GeZrO4 (R-3m), on the lattice of HfZrO4
functional: r2SCAN
reciprocal of the direction-averaged inverse hole effective mass: 1.459 m_0

InB2N2P (Amm2)
functional: rVV10
remark: doubtful
reciprocal of the direction-averaged inverse hole effective mass: 0.439 m_0

LuNaSSe (I41md), +1.5% uniaxial strain along [110], other dimensions held
functional: PBE+D3
reciprocal of the direction-averaged inverse hole effective mass: 0.518 m_0
strain energy Es: 2.033 meV/atom
stress along the uniaxial loading direction (positive for tension): 1.834 GPa

Sn2GeSeTe2 (P3m1), +1% biaxial strain in the (0001) plane, other dimensions held
functional: PBEsol
remark: doubtful: the gap is so narrow that the bands may be inverted
reciprocal of the direction-averaged inverse hole effective mass: 0.200 m_0

In3AlP4 (P-43m), -1.2% biaxial strain in the (001) plane
functional: WC
reciprocal of the direction-averaged inverse hole effective mass: 0.229 m_0
strain energy Es: 2.349 meV/atom
mean in-plane stress σ∥ (positive = tensile): -1.211 GPa

CaCd2As2 (P-3m1), -0.5% biaxial strain in the (0001) plane
functional: PBEsol+D3
reciprocal of the direction-averaged inverse hole effective mass: 0.092 m_0
strain energy Es: 0.449 meV/atom
mean in-plane stress σ∥ (positive = tensile): -0.651 GPa

Na4HgSb2 (R-3m)
functional: r2SCAN
reciprocal of the direction-averaged inverse hole effective mass: 0.570 m_0

NaCsTe (P4/nmm)
functional: PBE
remark: doubtful
reciprocal of the direction-averaged inverse hole effective mass: 1.228 m_0

HfGe2SiO8 (Pmmm), +1.5% uniaxial strain along [001], other dimensions held
functional: LDA
reciprocal of the direction-averaged inverse hole effective mass: 1.803 m_0

Al2TaNbS8 (C2), +3% biaxial strain in the (001) plane
functional: r2SCAN
remark: doubtful
reciprocal of the direction-averaged inverse hole effective mass: 1.188 m_0

NaLiClBr (R3m)
functional: PBE
remark: doubtful
reciprocal of the direction-averaged inverse hole effective mass: 1.047 m_0

InGa3Se3S (P3m1), +1.5% uniaxial strain along [0001], other dimensions held
functional: PBE+D3(BJ)
reciprocal of the direction-averaged inverse hole effective mass: 0.268 m_0